HSE06 predicts that O5 Ra2 Sc2 (Pbam, No. 55) has a calculated band-gap energy of 4.01 eV. HSE06 gives NdBiO2Cl2 (P4/nmm) (remark: 4f levels left out) a calculated band-gap energy of 3.82 eV. HSE06 predicts that In2Te2S (Imm2) has a calculated band-gap energy of 1.82 eV. HSE06 predicts that Cl5 Sr1 Y1 (C2/c, No. 15) has a calculated band-gap energy of 5.30 eV. HSE06 predicts that Ag1 Cd1 Cu1 S4 Si1 (Pc, No. 7) has a calculated band-gap energy of 2.26 eV. r2SCAN predicts that Sc3GeN2 (P63/mmc) has a calculated band-gap energy of 0.00 eV. r2SCAN predicts that Sr8CaAu6 (R-3) (no spin) has a calculated band-gap energy of 0.00 eV. r2SCAN predicts that Ca3 Pt4 Y1 (I4/mmm, No. 139) has a calculated band-gap energy of 0.00 eV. DD-RSH-CAM with spin-orbit coupling gives La$_2$Sn$_2$O$_7$ pyrochlore a calculated band-gap energy of 5.53 eV. As measured, it has an optical gap of 3.93 eV (cubic, hydrothermal powder, 13 nm crystallites, from absorption edge, UV-vis diffuse reflectance). HSE06+D3 predicts that Cu2HgGeTe2Se2 (C2) has a calculated band-gap energy of 0.58 eV. HSE06 gives Bi2 Mg1 Te4 (R$\bar{3}$m, No. 166) a calculated band-gap energy of 1.36 eV. r2SCAN predicts that Hg1 Pb3 (P4/mmm, No. 123) has a calculated band-gap energy of 0.00 eV. HSE06 gives Cd2 O5 Te1 (P2$_1$/c, No. 14) a calculated band-gap energy of 2.28 eV. r2SCAN gives Mg1 Ni2 O5 (Cmcm, No. 63) a calculated band-gap energy of 0.00 eV. r2SCAN gives Ca2 Ir1 Si1 (Amm2, No. 38) a calculated band-gap energy of 0.00 eV. r2SCAN predicts that Cu2 H6 Na3 (I4/mmm, No. 139) has a calculated band-gap energy of 0.00 eV. r2SCAN predicts that thulium aluminum garnet (Tm$_3$Al$_5$O$_{12}$) (remark: 4f levels left out) has a calculated band-gap energy of 5.45 eV. HSE06+D3 gives Be1 Cd3 Se4 (I$\bar{4}$2m, No. 121) a calculated band-gap energy of 2.16 eV. HSE06 predicts that antifluorite Na2S (Fm-3m) has a calculated band-gap energy of 3.57 eV. HSE06 predicts that tetradymite (Bi14Te13S8) (R-3) has a calculated band-gap energy of 0.83 eV. HSE06 gives ZnGaAsS (R3m) a calculated band-gap energy of 1.54 eV. HSE06 predicts that Cs1 H1 S1 (P2$_1$/m, No. 11) has a calculated band-gap energy of 4.31 eV. r2SCANh gives Ga8Al8SbAs8P7 (P1) a calculated band-gap energy of 2.11 eV. DD-RSH-CAM with spin-orbit coupling gives stannite Cu$_2$ZnSiTe$_4$ a calculated band-gap energy of 0.96 eV. In the lab, Cu2ZnSiTe4 (I-42m) shows a band gap of 1.47 eV (stannite, 300 K, direct). r2SCANh gives Co2 Fe1 Sn4 (C2/m, No. 12) a calculated band-gap energy of 0.00 eV. HSE06 gives ordered In$_{0.25}$Al$_{0.75}$Sb (P$\bar{4}$3m, No. 215) a calculated band-gap energy of 1.51 eV. HSE06 predicts that Ag2 F7 Zr1 (Cmcm, No. 63) has a calculated band-gap energy of 2.59 eV. HSEsol gives ordered Mg$_{0.5}$Cd$_{0.5}$Br$_2$ (R$\bar{3}$m, No. 166) a calculated band-gap energy of 4.47 eV. r2SCAN+U gives Li4Mn3Ti5O16 (Pm) a calculated band-gap energy of 0.99 eV. r2SCAN+rVV10 predicts that PdThTe2 (P3m1) has a calculated band-gap energy of 0.94 eV. PBEsol gives As1 Ge1 Nb1 (P4/nmm, No. 129) a calculated band-gap energy of 0.00 eV. HSE06 gives Se4 Sn3 Sr1 (R$\bar{3}$m, No. 166) a calculated band-gap energy of 0.45 eV.